First-principles data

[our DFT code (r2SCAN)] GaAs, doped with 10^16.8 cm⁻³ Zn, grown at 620 °C with anion share 0.8: log10 p (cm^-3) = 16.79, log10(compensating charge concentration [cm^-3]) = 12.66, log10 dopant solubility [cm^-3] = 20.33, supersaturation of the dopant = -1.20 eV
[VASP (PBEsol)] RhAl (B2) at Al richness 0.32: average E_surf = 2.09 J m⁻², relative surface area of the dominant facets = 99.6 %, work function spread = 17 meV
[r2SCAN+rVV10] TlCdCl3 (Pnma): ΔEf = -1.38 eV/atom
[DFT-r2SCAN] GdMg3 (Fm-3m): ΔEf = -0.10 eV/atom